Simulation summary

formula  space group  case  method  strain component in the direction normal to (0001) [%]
Ge4S7Se  P3m1  +1% biaxial strain in the (0001) plane  PBE+D3(BJ)  -1.166